- Nb-W compound Nb2W (I4/mmm): TM calculated band gap 0.00 eV